First-principles data

PtAuAg2 [#187] by DFT (PBEsol) → formation energy from the elements 0.0 eV/atom
HgGa4Sb4S [R3m] by PET-OMat-S (machine-learned potential) → formation energy from the elements -0.2 eV/atom
Fr2RbBiF6 [#225] by PBEsol+SOC (remark: doubtful: it includes the strain energy of another functional's geometry) → formation energy from the elements -2.6 eV/atom
TiNi4Au [#216] by r²SCAN-L → formation energy from the elements -0.3 eV/atom
Hf2Ni2AlSb [I-42d] by SevenNet-l3i5 (machine-learned potential) → formation energy from the elements -0.6 eV/atom
TiNb2CN2 [#139] by DFT (r2SCAN) → formation energy from the elements -1.2 eV/atom
VRhCo4 [#216] by DFT (PBEsol) (remark: doubtful) → formation energy from the elements 0.0 eV/atom
In5ScN6 [P31m] by DFT-LDA (remark: doubtful: it includes the strain energy of another functional's geometry) → formation energy from the elements -0.5 eV/atom
LiBeP [#166] by SCAN+rVV10 (remark: doubtful: the cell isn't fully relaxed) → formation energy from the elements -0.6 eV/atom
Cr2Fe3CoGa2C2 [#69] by DFT (PBEsol) → formation energy from the elements -0.1 eV/atom
Al5NP3Sb [Cm] by hybrid DFT (HSE06) → formation energy from the elements -0.6 eV/atom
Sn3S4Se2 [#12] by r²SCAN+D3(BJ) → formation energy from the elements -0.5 eV/atom
B3N2P [#21] by PET-MAD-S 1.6 (machine-learned potential) → formation energy from the elements -0.5 eV/atom
Hf4RhZn [P4/mmm] by DFT (r2SCAN) → formation energy from the elements -0.4 eV/atom
Sc3As2S [#164] by DFT (PBEsol) → formation energy from the elements -1.6 eV/atom
TiSnTe [P4/nmm] by rSCAN (remark: doubtful: it includes the strain energy of another functional's geometry) → formation energy from the elements -0.4 eV/atom
Cs2KCdF6 [C2/m] by DFT-LDA (remark: doubtful: it includes the strain energy of another functional's geometry) → formation energy from the elements -2.5 eV/atom
ordered Zr0.5Ti0.5S3 [#6] by PET-OMAD-S+D3(BJ) (machine-learned potential) → formation energy from the elements -1.3 eV/atom
KYO2 [#194] by LAK (remark: doubtful: it includes the strain energy of another functional's geometry) → formation energy from the elements -3.1 eV/atom
CdHgZn2S4 [#8] by AM05 (remark: doubtful: it includes the strain energy of another functional's geometry) → formation energy from the elements -0.5 eV/atom
SrCaRuH6 [#216] by DFT (r2SCAN) → formation energy from the elements -0.7 eV/atom
Cd2ZnSSe2 [#44] by DFT (PBEsol) → formation energy from the elements -0.6 eV/atom
TaNbAsBi [Pmm2] by vdW-DF3-opt1 → formation energy from the elements -0.1 eV/atom
Ru3CdAl4 [#47] by hybrid DFT (HSE06) (remark: doubtful: it includes the strain energy of another functional's geometry) → formation energy from the elements -0.6 eV/atom
Au3SbSe4 [#121] by LAK (remark: doubtful: it includes the strain energy of another functional's geometry) → formation energy from the elements 0.0 eV/atom
BaMoAsO6 [#149] by rMS-RPBEl → formation energy from the elements -1.9 eV/atom
Ga6Se5S [#8] by PET-OMat-S+D3(BJ) (machine-learned potential) → formation energy from the elements -0.6 eV/atom
LiBa2AgBi2 [#187] by DFT (r2SCAN) → formation energy from the elements -0.9 eV/atom
TiMo2SiC4 [P3m1] by DFT-LDA (remark: doubtful: it includes the strain energy of another functional's geometry) → formation energy from the elements 0.2 eV/atom
MgAg2SiSe4 [I-4] by r²SCAN+rVV10 → formation energy from the elements -0.6 eV/atom
V5MoSi2 [#115] by DFT (r2SCAN) → formation energy from the elements -0.5 eV/atom
K2HSeI [#11] by r²SCAN+D3(BJ)-ATM → formation energy from the elements -1.3 eV/atom